Formula; Symmetry; System; Theory; Remark; Result
BaNNbO2; P4mm; p-type conduction; HSE06 + spin-orbit coupling; -; "Seebeck coefficient at 900 K and a carrier concentration of 1e+18 cm⁻³ 879 uV/K; Seebeck coefficient at 900 K and a carrier concentration of 1e+19 cm⁻³ 681 uV/K; Seebeck coefficient at 900 K and a carrier concentration of 1e+20 cm⁻³ 483 uV/K; Seebeck coefficient at 900 K and a carrier concentration of 1e+21 cm⁻³ 285 uV/K"
As8Te9; R-3m; p-type conduction; r2SCAN + spin-orbit coupling; The undoped crystal's own electrons and holes change the coefficient by 10 μV/K or more up to 10¹⁹ per cm³ at 300 K, up to 10²⁰ at 600 K and up to 10²⁰ at 900 K, and the second set's often at heavier doping and lower temperature too. Those values, of which some even have their sign reversed, hang on the overlap, and on giving electrons and holes the same relaxation time. r2SCAN can close a real gap. HSE06 gives these bands no gap; "Seebeck coefficient at 900 K and a carrier concentration of 1e+18 cm⁻³ -34 uV/K; Seebeck coefficient at 900 K and a carrier concentration of 1e+19 cm⁻³ -29 uV/K; Seebeck coefficient at 900 K and a carrier concentration of 1e+20 cm⁻³ 24 uV/K"
Ge3Se2Te; P3m1; p-type conduction; HSE06 + spin-orbit coupling; -; Seebeck coefficient at 900 K and a carrier concentration of 1e+18 cm⁻³ -12 uV/K
Lu2O3 (lutetium(III) oxide); R-3c; p-type conduction; HSE06 + spin-orbit coupling; -; "Seebeck coefficient at 900 K and a carrier concentration of 1e+18 cm⁻³ 909 uV/K; Seebeck coefficient at 900 K and a carrier concentration of 1e+19 cm⁻³ 710 uV/K; Seebeck coefficient at 900 K and a carrier concentration of 1e+20 cm⁻³ 512 uV/K; Seebeck coefficient at 900 K and a carrier concentration of 1e+21 cm⁻³ 313 uV/K"
14H-silicon carbide; P3m1; p-type conduction; HSE06 + spin-orbit coupling; -; "Seebeck coefficient at 900 K and a carrier concentration of 1e+20 cm⁻³ 351 uV/K; Seebeck coefficient at 900 K and a carrier concentration of 1e+21 cm⁻³ 168 uV/K"
CaBi2Se4; R-3m; holes; HSE06 + spin-orbit coupling; -; "Seebeck coefficient at 900 K and a carrier concentration of 1e+18 cm⁻³ 60 uV/K; Seebeck coefficient at 900 K and a carrier concentration of 1e+21 cm⁻³ 90 uV/K"
AsBaCu; P63/mmc; n-type carriers; r2SCAN + spin-orbit coupling; The undoped crystal's own electrons and holes change the coefficient by 10 μV/K or more up to 10²⁰ per cm³ at 300 K, up to 10²⁰ at 600 K and up to 10²¹ at 900 K, and the second set's often at heavier doping and lower temperature too. Those values, of which some even have their sign reversed, hang on the overlap, and on giving electrons and holes the same relaxation time. r2SCAN can close a real gap. HSE06 gives these bands a gap of 0.10 eV; "Seebeck coefficient at 900 K and a carrier concentration of 1e+18 cm⁻³ 8 uV/K; Seebeck coefficient at 900 K and a carrier concentration of 1e+19 cm⁻³ 6 uV/K"
AlAuMg2Se4; I-42m; p-type conduction; HSE06 + spin-orbit coupling; -; "Seebeck coefficient at 900 K and a carrier concentration of 1e+18 cm⁻³ 830 uV/K; Seebeck coefficient at 900 K and a carrier concentration of 1e+19 cm⁻³ 632 uV/K; Seebeck coefficient at 900 K and a carrier concentration of 1e+20 cm⁻³ 433 uV/K; Seebeck coefficient at 900 K and a carrier concentration of 1e+21 cm⁻³ 236 uV/K"
SSb2Sn2Te4; P-3m1; n-type carriers; r2SCAN + spin-orbit coupling; The undoped crystal's own electrons and holes change the coefficient by 10 μV/K or more up to 10¹⁸ per cm³ at 300 K, up to 10¹⁹ at 600 K and up to 10²⁰ at 900 K, and the second set's often at heavier doping and lower temperature too. Those values, of which some even have their sign reversed, hang on the gap, and on giving electrons and holes the same relaxation time. r2SCAN usually makes a gap too narrow. HSE06 gives these bands a gap of 0.11 eV; "Seebeck coefficient at 900 K and a carrier concentration of 1e+19 cm⁻³ -35 uV/K; Seebeck coefficient at 900 K and a carrier concentration of 1e+21 cm⁻³ -118 uV/K"
Bi3AsS3; P21/m; holes; r2SCAN + spin-orbit coupling; The undoped crystal's own electrons and holes change the coefficient by 10 μV/K or more up to 10¹⁹ per cm³ at 300 K, up to 10²⁰ at 600 K and up to 10²⁰ at 900 K, and the second set's often at heavier doping and lower temperature too. Those values hang on the gap, and on giving electrons and holes the same relaxation time. r2SCAN usually makes a gap too narrow. HSE06 gives these bands a gap of 0.05 eV; Seebeck coefficient at 900 K and a carrier concentration of 1e+18 cm⁻³ 10 uV/K
hexagonal GeSb2Te4; R-3m; electrons; HSE06 + spin-orbit coupling; -; Seebeck coefficient at 900 K and a carrier concentration of 1e+18 cm⁻³ 18 uV/K
La2SiO5; C2/c; electrons; HSE06 + spin-orbit coupling; -; Seebeck coefficient at 900 K and a carrier concentration of 1e+21 cm⁻³ -25 uV/K
alpha-AlBaCaF7; -; n-type carriers; r2SCAN + spin-orbit coupling; -; "Seebeck coefficient at 900 K and a carrier concentration of 1e+18 cm⁻³ -554 uV/K; Seebeck coefficient at 900 K and a carrier concentration of 1e+19 cm⁻³ -357 uV/K; Seebeck coefficient at 900 K and a carrier concentration of 1e+20 cm⁻³ -171 uV/K"
AgAsSnTe3; P21/m; p-type conduction; HSE06 + spin-orbit coupling; -; "Seebeck coefficient at 900 K and a carrier concentration of 1e+18 cm⁻³ -77 uV/K; Seebeck coefficient at 900 K and a carrier concentration of 1e+19 cm⁻³ 139 uV/K"
tsumoite (bismuth monotelluride); -; p-type conduction; r2SCAN + spin-orbit coupling; The undoped crystal's own electrons and holes change the coefficient by 10 μV/K or more up to 10²⁰ per cm³ at 300 K, up to 10²⁰ at 600 K and up to 10²⁰ at 900 K, and the second set's often at heavier doping and lower temperature too. Those values, of which some even have their sign reversed, hang on the overlap, and on giving electrons and holes the same relaxation time. r2SCAN can close a real gap. HSE06 gives these bands no gap; "Seebeck coefficient at 900 K and a carrier concentration of 1e+18 cm⁻³ -39 uV/K; Seebeck coefficient at 900 K and a carrier concentration of 1e+19 cm⁻³ -36 uV/K; Seebeck coefficient at 900 K and a carrier concentration of 1e+20 cm⁻³ -6 uV/K"
ZnTiO3 (zinc metatitanate); R-3c; p-type conduction; HSE06 + spin-orbit coupling; -; "Seebeck coefficient at 900 K and a carrier concentration of 1e+18 cm⁻³ 844 uV/K; Seebeck coefficient at 900 K and a carrier concentration of 1e+19 cm⁻³ 645 uV/K; Seebeck coefficient at 900 K and a carrier concentration of 1e+20 cm⁻³ 448 uV/K; Seebeck coefficient at 900 K and a carrier concentration of 1e+21 cm⁻³ 258 uV/K"